Calculated properties

Formula	Functional	Areal energy density of the interface [J/m^2]
PtTe2/3C-SiC(110) interface	r2SCAN	1.71